Simulation summary

Q: What does rev-vdW-DF2 give for AgCa4Pd in P4/mmm?
A: The density of states within about 0.4 eV of the Fermi energy is 0.569 states/eV per atom.

Q: What does DFT-PBEsol give for CdZn2SeTe2 in C222?
A: The density of states within about 0.4 eV of the Fermi energy is 0.043 states/eV per atom.

Q: What does DFT-HSE06 give for a neutral P vacancy defect (site 1 of 2) in Ga3In3P2Sb4 in Cm (36-atom cell)?
A: The density of states within about 0.4 eV of the Fermi energy is 0.193 states/eV per atom.

Q: What does DFT (LDA) give for a Pb atom occupying a Mg lattice site in AuMg2Zn3 in R-3m (25% Pb)?
A: The density of states within about 0.4 eV of the Fermi energy is 0.300 states/eV per atom.

Q: What does N12 give for Ag3Al2CuNi2 in Pmm2?
A: The density of states within about 0.4 eV of the Fermi energy is 0.418 states/eV per atom.

Q: What does DFT-r2SCAN give for a neutral S vacancy defect (site 6 of 7) in Mo2S7TeV2 in P3m1 (36-atom cell)?
A: The density of states within about 0.4 eV of the Fermi energy is 0.274 states/eV per atom, the spin polarization around the Fermi energy is -11.30 %, the total spin moment per cell is 4.362 Bohr magnetons and the max. atomic spin moment ms is 0.902 Bohr magnetons.

Q: What does DFT-PBEsol give for a neutral Sr vacancy defect in AsCu4Sb3Sr2 in P-4m2 (30-atom cell)?
A: The density of states within about 0.4 eV of the Fermi energy is 0.336 states/eV per atom.

Task: estimate the MS0 result for AgAl8Ti2W in P4mm.
Answer: density of states within about 0.4 eV of the Fermi energy 0.541 states/eV per atom, spin polarization around the Fermi energy -0.05 % and max. atomic spin moment ms 0.207 Bohr magnetons

Task: estimate the DFT-HSE06 result for a neutral Pt interstitial in ScPt2Sn in P63/mmc (32-atom cell).
Answer: density of states within about 0.4 eV of the Fermi energy 0.304 states/eV per atom

Q: What does DFT (LDA) give for CaSb3 in C2/m?
A: The density of states within about 0.4 eV of the Fermi energy is 0.239 states/eV per atom.

Task: estimate the DFT-r2SCAN result for Al3Ni12VZr14 in P4/m.
Answer: density of states within about 0.4 eV of the Fermi energy 0.737 states/eV per atom, spin polarization around the Fermi energy 1.43 % and max. atomic spin moment ms 2.382 Bohr magnetons

Task: estimate the DFT (LDA) result for V3CrPt4 in I4/mmm.
Answer: density of states within about 0.4 eV of the Fermi energy 0.841 states/eV per atom, spin polarization around the Fermi energy 1.42 %, max. atomic spin moment ms 1.134 Bohr magnetons and formation energy referenced to the P4/mmm phases of VPt and CrPt -12.23 meV/atom

Q: What does DFT-HSE06 give for a Hg atom occupying an In lattice site in Ge2InLa2 in P4/mbm (1 in 6)?
A: The density of states within about 0.4 eV of the Fermi energy is 0.373 states/eV per atom.

Task: estimate the DFT-HSE06 result for an Ag atom occupying an In lattice site in AlInZnZr in Pmmm (1 in 8).
Answer: density of states within about 0.4 eV of the Fermi energy 0.237 states/eV per atom

Q: What does LAK give for S4Ti5 in I4/m?
A: The density of states within about 0.4 eV of the Fermi energy is 0.715 states/eV per atom.

Q: What does DFT-r2SCAN give for a Pt atom occupying a Pd lattice site in Pd2Ta in Immm (1 in 18)?
A: The density of states within about 0.4 eV of the Fermi energy is 0.555 states/eV per atom.

Task: estimate the HSEsol result for Mn3Fe9Co2Ni in Cm.
Answer: density of states within about 0.4 eV of the Fermi energy 0.412 states/eV per atom, spin polarization around the Fermi energy -51.11 % and max. atomic spin moment ms 3.398 Bohr magnetons

Task: estimate the DFT-PBEsol result for a P atom occupying a Sn lattice site (next to 2 Ge, 1 Si and 1 Sn) in Ge3Si2Sn3 in Pm (1 in 12).
Answer: density of states within about 0.4 eV of the Fermi energy 0.167 states/eV per atom

Task: estimate the DFT-HSE06 result for Bi2Pd6Sn in Cm.
Answer: density of states within about 0.4 eV of the Fermi energy 0.267 states/eV per atom

Task: estimate the r²SCAN+rVV10+SOC result for a neutral Ge vacancy defect (next to 1 Ge, 1 Rh and 7 Y) in Ge3RhY3 in P-1 (28-atom cell).
Answer: density of states within about 0.4 eV of the Fermi energy 0.591 states/eV per atom

Task: estimate the DFT-r2SCAN result for neutral antisite Ta on the Ti sublattice in B6TaTi2 in P-31m (54-atom cell).
Answer: density of states within about 0.4 eV of the Fermi energy 0.217 states/eV per atom

Task: estimate the DFT-r2SCAN result for Fe2AlCd11 in Cm.
Answer: density of states within about 0.4 eV of the Fermi energy 0.403 states/eV per atom, spin polarization around the Fermi energy -33.15 %, max. atomic spin moment ms 2.749 Bohr magnetons and formation energy referenced to the Cmcm phases of FeAl6 and FeCd6 35.54 meV/atom

Q: What does DFT-PBEsol give for an Au atom occupying an Al lattice site in AlFe2Mn in Fm-3m (1 in 8) (remark: not the ground state)?
A: The density of states within about 0.4 eV of the Fermi energy is 1.118 states/eV per atom, the spin polarization around the Fermi energy is 59.77 %, the total spin moment per cell is 15.35 Bohr magnetons and the max. atomic spin moment ms is 2.236 Bohr magnetons.

Task: estimate the DFT-HSE06 result for N substituting for B in Ta5GaB2 in Fmmm (1 in 8).
Answer: density of states within about 0.4 eV of the Fermi energy 0.305 states/eV per atom